First-principles data

a-SiO2 with a surface OH coverage of 4.1 per nm², bis(ethylcyclopentadienyl)ruthenium adsorbed on a full inhibitor layer of 1,3-diisopropylimidazol-2-ylidene (bound by IiPr + H* → C9H17N2*; 0.7 per nm²), 1.45 nm² supercell, gas pressure 10 Pa by transition-state theory on rev-vdW-DF2//r²SCAN+rVV10 (remark: not checked against measurements; one patch of a glass that a learned potential made; the slab has a lower form; with estimated vibrations) → log10 of the equilibrium fractional coverage by the intact molecule, ignoring reactions (250 °C) -7.2
amorphous Si3N4 with 4.3 NH2 and 4.3 NH per nm², AlCl3 adsorbed, 1.16 nm² cell, gas at 10 Pa by transition-state theory on optB88-vdW//r²SCAN+rVV10 (remark: not checked against measurements; one patch of a glass that a learned potential made; the slab has a lower form) → log10 of the equilibrium fractional coverage by the intact molecule, ignoring reactions (250 °C) 0.0
bare ruthenium(0001), bis(cyclopentadienyl)ruthenium adsorbed on a full inhibitor layer of acetic acid (bound by AcOH → C2H3O2* + ½ H2; 7.6 per nm²), 1.57 nm² supercell, gas pressure 10 Pa by transition-state theory on optB88-vdW//r²SCAN+rVV10 (remark: not checked against measurements; with estimated vibrations) → log10 of the equilibrium fractional coverage by the intact molecule, ignoring reactions (250 °C) -8.7
a-TiO2 with a surface OH coverage of 4.1 per nm², HfCl4 adsorbed on a full inhibitor layer of 3-hexyne (bound by hexyne + H* → C6H11*; 2.7 per nm²), less one molecule per cell,, 1.46 nm² supercell, gas pressure 10 Pa by transition-state theory on HSE06-D3(BJ)//r²SCAN+rVV10 (remark: not checked against measurements; one patch of a glass that a learned potential made; with estimated vibrations) → log10 of the equilibrium fractional coverage by the intact molecule, ignoring reactions (250 °C) 0.0
hydroxylated ZrO2(-111) in the monoclinic phase, with 4.5 bridging OH/nm², MoO2Br2 adsorbed, 1.33 nm² supercell, gas pressure 10 Pa by transition-state theory on optB88-vdW//r²SCAN+rVV10 (remark: not checked against measurements; includes a rearrangement of the surface; the adsorbed molecule has a nearly broken bond) → log10 of the equilibrium fractional coverage by the intact molecule, ignoring reactions (250 °C) 0.0
bare copper(111), HfCl4 adsorbed on a full inhibitor layer of CF3COOH (bound by CF3COOH → C2O2F3* + ½ H2; 6.1 per nm²), less one molecule per cell,, 1.48 nm² supercell, gas pressure 10 Pa by transition-state theory on r²SCAN+rVV10 (remark: not checked against measurements; it binds more strongly between the inhibitors; rates may be too high at low temperature; with estimated vibrations) → log10 of the equilibrium fractional coverage by the intact molecule, ignoring reactions (250 °C) -6.7
bare W(110), (cyclopentadienyl)tris(dimethylamido)hafnium adsorbed on a full inhibitor layer of 2,2,6,6-tetramethyl-3,5-heptanedione (enol) (bound by Hthd → C11H19O2* + ½ H2; 1.3 per nm²), less one molecule per cell,, 1.48 nm² cell, gas at 10 Pa by transition-state theory on optB88-vdW//r²SCAN+rVV10 (remark: not checked against measurements; with estimated vibrations) → log10 of the equilibrium fractional coverage by the intact molecule, ignoring reactions (250 °C) 0.0
bare molybdenum(110), 1-hexyne adsorbed, 1.12 nm² supercell, gas pressure 10 Pa by transition-state theory on r²SCAN+rVV10 → log10 of the equilibrium fractional coverage by the intact molecule, ignoring reactions (250 °C) 0.0
a-Ta2O5 with a surface OH coverage of 4.7 per nm², MoO2Cl2 adsorbed on a full inhibitor layer of trimethoxy(propyl)silane (bound by Si(nPr)(OMe)3 + H* → SiC5H13O2* + CH4O; 1.6 per nm²), 1.27 nm² supercell, gas pressure 10 Pa by transition-state theory on HSE06-D3(BJ)//r²SCAN+rVV10 (remark: not checked against measurements; one patch of a glass that a learned potential made; the slab has a lower form; with estimated vibrations) → log10 of the equilibrium fractional coverage by the intact molecule, ignoring reactions (400 °C) -5.9
clean (100) surface of TiN, bis(ethylbenzene)molybdenum adsorbed on a full inhibitor layer of acetylacetone (enol) (bound by Hacac → C5H7O2* + ½ H2; 3.4 per nm²), less one molecule per cell,, 1.78 nm² supercell, gas pressure 10 Pa by transition-state theory on rev-vdW-DF2//r²SCAN+rVV10 (remark: not checked against measurements; its electronic state is in doubt; with estimated vibrations) → log10 of the equilibrium fractional coverage by the intact molecule, ignoring reactions (250 °C) -9.4
amorphous Al2O3 with 7.2 OH per nm², butylsilane adsorbed, 1.11 nm² cell, gas at 10 Pa by transition-state theory on r²SCAN+rVV10 (remark: not checked against measurements; includes a surface proton's move; one patch of a glass that a learned potential made; the slab has a lower form) → log10 of the equilibrium fractional coverage by the intact molecule, ignoring reactions (250 °C) -6.8